Computed values

Q: What does ωB97M-V/SMD//B3LYP-D4 give for In–O bond cleavage in In(OH)2(H2O)-OIn(OH)2(H2O) (a cluster model of In2O3) by aqueous NH2OH attacking through its O atom (3 added explicit waters, c(etchant) = 1 mol/L, via initial addition of the new group to the metal) (remark: this method missed its lab check; includes the metal's uptake of water; the metal may hold too few waters; forms with a further bridge, which can be much lower, were left out)?
A: The reactant complex (RC) electronic energy relative to infinitely separated reactants is -106.5 kJ mol⁻¹, the electronic energy of TS1 (In–N bond formation) relative to the isolated reactants is -98.6 kJ mol⁻¹, the electronic energy of the first intermediate (bond intact, new non-water ligand on the metal) relative to the separated reactants is -137.0 kJ mol⁻¹, the electronic energy of the second transition state relative to the separated reactants (In-O forms and In-N breaks) is -78.1 kJ/mol and the electronic energy of the third transition state (In–O bond breaking) with respect to the separated reactants is -96.5 kJ mol⁻¹.

Q: What does ωB97M-V/SMD//B3LYP-D4 give for the breaking of the silicon-silicon bond in Si(OH)3-Si(SiH3)3 (a molecular model of silicon) by the HF2⁻ ion in water (associative attack at 1 molar etchant, with 3 more water molecules included explicitly) (remark: this method missed its lab check)?
A: The reactant complex (RC) electronic energy relative to infinitely separated reactants is -56.8 kJ mol⁻¹, the electronic energy of TS1 (Si–F bond formation) relative to the isolated reactants is -30.4 kJ mol⁻¹, the electronic energy of INT1 (adduct) relative to the isolated reactants is -48.2 kJ mol⁻¹, the electronic energy change from the separated reactants to the second transition state, in which the Si–Si bond is cleaved is -40.8 kJ mol⁻¹, the electronic energy of IM2 (bond cleaved, new group attached to the centre) with respect to the isolated reactants is -69.8 kJ mol⁻¹ and the relative electronic energy of TS3 (transfer of 3 H, separated reactants = 0) is -39.3 kJ mol⁻¹.